Simulation summary

1. the reaction HCOOH* → HCO* + OH* on Mo(110) precovered with 3.6 PF3 per nm², 1.12 nm² cell: harmonic transition-state theory on rev-vdW-DF2 (remark: this method missed its lab check on clean surfaces' barriers; any barrier to entering the layer is left out) log10 of the reaction probability per collision from the gas (300 °C, if the layer doesn't block it) 0.0